Q: What does r2SCAN meta-GGA give for an In atom (bonded to 5 O; 2.78 Å from the defect) at an O vacancy (charge +2; the missing O was bonded to 3 In and 1 Zn; nearest metals Zn at 2.1 Å, In at 2.5 Å, In at 2.6 Å, In at 2.8 Å and Zn at 3.1 Å) in amorphous multicomponent oxide with In, Ga and Zn cations in a mole ratio of 5:1:3 (remark: such values missed their lab check, which had only other elements; a learned potential made the glass; includes a lasting rearrangement of the glass)?
A: The C_Q (e²qQ/h) of ¹¹⁵In is -134 MHz and the η_Q is 0.88.

Task: estimate the r2SCAN meta-GGA result for carbon at the coincidence-lattice interface of iridium (111) with the nitrogen-terminated (0001) face of WC-type TaN (1.02 nm² of interface per solute atom, surface cell ratio 16:13, relative rotation 13.9°, residual TaN strain 2.7% / 2.7%) (remark: not checked against measurements; an idealized interface, with no sites tried inside the TaN).
Answer: energy change on moving the solute from an interstitial site in bulk Ir to the most stable segregation site -2.02 eV

Q: What does ωB97X-D3(BJ) give for the GeCl3OH + H2O → GeCl2(OH)2 + HCl TS (protolysis, gas phase) (reaction path with spin multiplicity 1)?
A: The Ge-Cl distance (breaking bond) is 2.74 Å, the Mayer bond order of the breaking Ge–Cl bond is 0.42, the H-O distance (breaking bond) is 1.08 Å, the Mayer bond order of the breaking H–O bond is 0.64, the distance between the Ge and O atoms of the bond being made is 1.90 Å and the BO_Mayer(Ge–O) of the forming bond is 0.71.

Task: estimate the DFT (PBEsol) result for the band of the symmetric N-C stretch of CH3 bonded to N (the higher in wavenumber of 2 such; 3 modes per cell) at the reacting site after the step Hf(NMe2)4 → Hf(NMe2)3* + NMe2* on bare AlN(10-10) (in-plane cell area of 0.9 nm²) (remark: not checked against measurements; the product may have lower forms).
Answer: infrared band strength per cell for out-of-plane polarisation 33 km/mol

Task: estimate the HSE06 on r2SCAN geometries result for an O atom (bonded to 1 In, 1 Ga and 1 Zn; to 2 In, 1 Ga and 1 Zn without the defect; 3.02 Å from the defect) at interstitial H (charge -1; as a hydroxyl; nearest metals Zn at 2.3 Å, Zn at 2.4 Å, Zn at 2.6 Å, Ga at 2.8 Å and Ga at 3.5 Å) in amorphous In-Ga-Zn oxide (In:Ga:Zn = 1:2:1) (remark: such values missed their lab check; a learned potential made the glass; metals trap two of the electrons, and in HSE06 such forms are almost never as stable as charge +1; includes a lasting rearrangement of the glass).
Answer: ¹⁷O quadrupolar coupling constant C_Q 4.81 MHz

Q: What does PBE0-D3(BJ) on r2SCAN+rVV10 geometries give for the reaction Ge-Se + H2O → Ge-OH + H-Se of one molecule with one Ge-Se bond in amorphous-phase GeSe2 (a single typical 2.36 Å bond between the attacked Ge (bound to 4 Se) and the leaving Se (bound to 2 Ge, bond angle 95°)) (remark: barely checked against measurements; a learned potential made the glass; probably about 0.2 eV too low, to judge by coupled cluster on molecules; a higher saddle may lie on the way)?
A: The transition-state energy relative to the gas-phase molecule and pristine glass is 0.87 eV and the activation energy E_a from the lowest-energy pre-reaction state at the bond is 1.27 eV.

Q: What does RPBE + harmonic transition-state theory on rescaled rev-vdW-DF2 geometries and vibrations give for outward diffusion of H at the Al-terminated θ-CuAl2(001) surface (1.4 H atoms/nm², from its most stable site 2.15 to 5 Å deep to that up to 2.15 Å deep, no tunneling) (remark: not checked against measurements)?
A: The log10 of the rate coefficient in 1/s at 200 °C is 10.3, the log10 of the rate coefficient in 1/s at 300 °C is 10.8 and the log10 of the rate coefficient in 1/s at 400 °C is 11.2.

Task: estimate the PBEsol ΔSCF on r2SCAN+rVV10 geometries result for a C atom (in a molecule with no bond to the surface; bonded to 3 H and O; one of 3 alike) of intact adsorbed Si(nPr)(OMe)3 on (0001) face of beta-Si3N4 bearing 6.0 NH2 and 6.0 NH species per square nanometre (surface coverage 0.67 nm⁻²) (remark: not checked against measurements).
Answer: core-level C 1s binding-energy shift (relative to C bonded to 3 H and O in gaseous Si(nPr)(OMe)3, a mean over 3 such atoms) -0.80 eV